DFT results

r2SCAN meta-GGA gives the F-F pair (F off-centre on a vacant Ru site) in ruthenium (space group P6_3/mmc) (96-atom supercell, F–F distance 2.22 Å, site separation 2.65 Å, no common host neighbours, both F coordinated by 2 Ru) (remark: this method missed its lab check on indium's pairs in Cu and Ag; may include binding to the vacancy beside F) a binding energy (positive if they attract) of 1.528 eV.